Computed values

Vanadium substituting for actinium in Ac2GaAlO6 [Fm-3m, no. 225] was studied in derived from HSE06, and from the study of a defect (r²SCAN, against HSE06's band edges), where its distance of V's acceptor level from the nearer band edge equals 2.42 eV.